Computed values

[r²SCAN+rVV10] triclinic BiCu4O3 (space group #2), no spin: formation energy = -0.7 eV/atom
[r²SCAN+U] monoclinic NiCrO2 (space group #11): magnetic moment = 0.5 μB/atom
[r²SCAN] SiB10P10 (space group I41md): bulk modulus = 164 GPa
[HSE06] monoclinic NiScRhO5 (space group #9): computed least direct gap = 1.12 eV, density = 5.44 g/cm³
[r²SCAN+U] BaCaVO(PO4)2 (space group P21/c): bulk modulus = 86 GPa
[r²SCAN] monoclinic NaMnMoO4F (space group #15): computed band gap = 1.8 eV
[r²SCAN] Hf6MnBi2 (space group P-62m): magnetic moment = 0.0 μB/atom
[r²SCAN+rVV10] hexagonal Sr2HfS3 (space group #194): density = 5.55 g/cm³, energy above competing phases = 227 meV/atom, cohesive energy = 5.31 eV/atom
[r²SCAN] monoclinic Ba4CoFeN4 (space group #11): largest atomic moment = 1.59 μB, magnetisation = 0.00 T
[r²SCAN] tetragonal TaVFe2SnSb (space group #115): density = 9.22 g/cm³, energy above competing phases = 137 meV/atom, cohesive energy = 4.64 eV/atom, states at Fermi level = 0.60 per eV per atom
[r²SCAN] monoclinic Ag3PdGaO4 (space group #11) (remark: the magnetic order is undecided): largest atomic moment = 0.28 μB, magnetisation = 0.01 T, size of the spin polarisation at Fermi level = 32 %, lead of parallel spins over the best other order = 0.0 meV per magnetic atom
[r²SCAN+U] rhombohedral CoSnO3 (cobalt metastannate) (space group #161): density = 6.64 g/cm³, energy above competing phases = 11 meV/atom